Calculated properties

PdAg intermetallic (space group #187)
functional: r²SCAN
resistivity times mean free path along worst axis: 13.4 ×10⁻¹⁶ Ω m²